Calculations on Sc₂Zr₂CoNiZn₂ in I4mm (at 4 GPa) with r²SCAN yield a relative change in volume ΔV/V0 of -3.435 %.

Calculations on TeO3 in R-3c (at 2 GPa) with r²SCAN yield a relative change in volume ΔV/V0 of -1.794 %.

Calculations on Ba2CdWO6 in I4/m (at 2 GPa) with HSE yield a relative change in volume ΔV/V0 of -1.463 %.

With GGA-PBEsol, we obtain for Y₂O₂Te in I4/mmm (at 5 GPa) a relative change in volume ΔV/V0 of -5.118 %.